First-principles data

La4AsS3 (Pm-3m)
functional: r2SCAN+rVV10
compression modulus: 83 GPa

monoclinic Cu2Sb2Se5 (C2/m, no. 12)
functional: r2SCAN+rVV10
ρλ figure of merit along the worst transport axis: 59.7 ×10⁻¹⁶ Ω m²